First-principles data

harmonic transition-state theory on rev-vdW-DF2 run on step Al(Me-amd)Cl2_ads → Al(Me-amd)Cl_ads + Cl_ads over Al/Sc-terminated Al3Sc(111), Me-amd: N,N'-dimethylacetamidinate (remark: this method missed its lab check on barriers; an earlier saddle may be higher) finished: log10 of the reverse rate constant in s⁻¹ at 300 °C, per site at unit coverages = 8.9, log10 of the reactive sticking coefficient at 300 °C = 0.0
B2GP-PLYP-D3(BJ)//ωB97X-D3(BJ) run on gas-phase ion-pair formation e⁻ + FeCp(CO)2 → Fe(CO)2⁺ + Cp⁻ + e⁻ (remark: not checked against measurements; spin-contaminated) finished: thermochemical threshold at 0 K = 8.99 eV
r2SCAN+rVV10 run on Al2O3 (amorphous, 7.2 surface OH per nm²), C atom (bonded to 2 H and 2 C) of intact adsorbed EtCOOH, coverage 0.90 per nm² (remark: one small patch, and a learned potential made the glass; the surface is metastable, as it has a lower form) finished: shortest C–H bond = 1.09 Å, longest C–H bond length = 1.10 Å, shortest C–C bond length = 1.50 Å, largest bond length d(C–C) = 1.52 Å, perpendicular height above the outermost heavy atom of the adsorbate-free substrate = 1.9 Å
r2SCAN+rVV10 + transition-state theory with a kT/h prefactor run on a regular Al-O bond near the interface of amorphous Al2O3 on amorphous InGa3Zn2O8, 1.9 Å into the amorphous Al2O3 from interface 1, total charge 0, reaction: Al-O + H2 → Al-H + H-O (remark: one path at one site in one model; the bonds that change differ from those named; not checked against measurements) finished: log₁₀ of the forward reaction rate (s⁻¹) including zero-point energy at 125 °C = 2.8, log₁₀ of the forward reaction rate (s⁻¹) including zero-point energy at 400 °C = 7.1
B2GP-PLYP-D3(BJ)//ωB97X-D3(BJ) run on gas-phase dissociative ionization e⁻ + Mn(EtCp) → Mn + EtCp⁺ + 2 e⁻ (remark: not checked against measurements; a ground state's spin is unsure) finished: thermochemical threshold at 0 K = 10.08 eV
PBE0-D3(BJ)//ωB97X-D3(BJ) run on gaseous W(NtBu)(NMe2)⁻, triplet, anion of: (tert-butylimido)(dimethylamido)tungsten (remark: the singlet is spin-contaminated, so the true gap is probably about twice this; a ground state's spin is unsure) finished: ΔE_elec(singlet − triplet) = 0.26 eV
HSE run on GaAs (gallium monoarsenide), (V_Ga–V_As) defect complex, charge +1, spin 1/2, about Cs symmetry, nucleus: As with 3 Ga at 2.41 to 2.44 Å, 3.63 Å from the atom with the most spin, mean of 2 alike (remark: sensitive to the k-mesh) finished: quadrupole coupling constant e²qQ/h of ⁷⁵As = -51.2 MHz, quadrupole asymmetry parameter = 0.36, N↑ − N↓ in the atom's Voronoi cell = 0.054 electrons, integrated s spin density inside the atomic PAW sphere = 0.006 electrons, net p-electron spin within the atom's projector augmented-wave sphere = 0.026 electrons, d contribution to the site's PAW-sphere spin magnetisation = 0.001 electrons
r2SCAN+rVV10 run on GaEt3 adsorbed on bare NiAl(110), coverage 1.08 per nm², intact (remark: this method missed its lab check; at best metastable, as a reacted form is lower in r2SCAN+rVV10) finished: adsorption energy E_ads (negative = exothermic) = -1.01 eV